1. Zr2CrZn (P4/mmm): DFT (r2SCAN) states at the Fermi level per eV per atom of its element (Zr 4d) 0.65, states at the Fermi level per eV per atom of its element (Cr 3d) 0.70, states at the Fermi level per eV per atom of its element (Zn 3d) 0.012